DFT results

HSE06-D3(BJ)//r2SCAN+rVV10 run on fluorinated α-Al2O3(0001) with 10.2 F/nm², ligand transfer F* + B(CH3)3 → CH3* + BF(CH3)2, which hands CH3 to a top Al atom (originally bonded to 2 O and 2 F), 1.37 nm² cell (remark: not checked against measurements; the starting site has a lower form) finished: adsorption energy before reaction (negative if bound) = -0.34 eV, reaction energy (from the separated reactants to the separated products) = 0.02 eV, reaction energy (from the separated reactants to the adsorbed products, before desorption) = -0.21 eV, desorption energy of the gaseous product = 0.23 eV
PBE0-D3(BJ)//ωB97X-D3(BJ) run on the gas-phase ligand exchange B(CH2CH3)2(CH3) + Zn(C2H5)2 → B(CH2CH3)3 + Zn(C2H5)(CH3) (remark: not checked against measurements) finished: transition-state enthalpy at 298 K (relative to the separated reactants, singlet path, step 1 of 2) = 10.4 kJ/mol
PBEsol run on Ge(100)-(2×1), with one SH and one H on each dimer, and every SH on the same side of the row, band of the torsion of SH bonded to Ge (one mode per cell) at the reacting site after the step S-H* + Hf(NMe2)4 → S-Hf(NMe2)3* + HNMe2, 1.3 nm² cell (remark: the product may have lower forms) finished: harmonic wavenumber = 405 cm-1
LAK on r2SCAN geometries run on amorphous In-Zn oxide (In:Zn = 1:3), In atom (with a share of the trapped electrons; neighbours O at 2.14, 2.18, 2.26 and 2.41 Å; nearest metal In at 2.93 Å; 2.09 Å from the defect) at an O vacancy (charge 0; the missing O was bonded to 2 In and 1 Zn; nearest metals In at 2.0 Å, In at 2.1 Å, Zn at 2.6 Å, Zn at 2.8 Å and Zn at 3.4 Å) (remark: such values missed their lab check, which had only other elements; a learned potential made the glass; it may ionize in a larger cell) finished: quadrupole coupling C_Q of ¹¹⁵In = 178 MHz, field-gradient asymmetry η = 0.77
rev-vdW-DF2 run on Hf(CH3O)(MeCp)2(NH2) adsorbed on Hf/N-terminated HfN(100) finished: longest Hf-C bond length within the adsorbate = 2.82 Å, Hf-O bond length within the adsorbate = 2.17 Å, C-O bond length within the adsorbate = 1.42 Å, Hf-N bond length within the adsorbate = 2.22 Å
r2SCAN+rVV10 run on polar o-Hf0.5Zr0.5O2 co-doped on the cation sublattice with La (6.25%) and Ta (6.25%), (001) film at +2% biaxial strain, one quasi-random Hf14Zr14La2Ta2O64 cell, uniform polarization reversal through the tetragonal structure (remark: not checked against measurements) finished: energy of the reversed state relative to the start, with the dopants left in place = -7.0 meV per formula unit, spontaneous polarization (half the charge switched along c) = 42.3 μC/cm²
r2SCAN run on amorphous oxide of Ga and Zn in the atomic ratio 2:1, O atom (neighbours Ga at 1.86 Å (which has 4 O), Ga at 1.89 Å (4 O), Ga at 2.00 Å (4 O); 2.58 Å from the defect) at an O vacancy holding one H (charge +1; as H on metal; the missing O was bonded to 2 Ga and 1 Zn; nearest metals Ga at 1.7 Å, Zn at 1.8 Å, Ga at 3.0 Å, Zn at 3.3 Å and Ga at 3.5 Å) (remark: not checked against measurements; a learned potential made the glass; without the cell's charged background, about 0.2 eV higher per unit of positive charge; with the core hole its sign may differ) finished: initial-state O 1s binding-energy shift (relative to its element's mean in the defect-free film) = 0.27 eV, initial-state O 1s binding-energy shift (relative to the same atom without the defect) = 0.27 eV
RPBE run on a single Hf adatom on bare ZrN(100) (remark: the same calculation in r2SCAN+rVV10 missed its lab check on metal adatoms; the program warned about an electronic state) finished: adsorption energy from the free atom (negative if bound) = -3.354 eV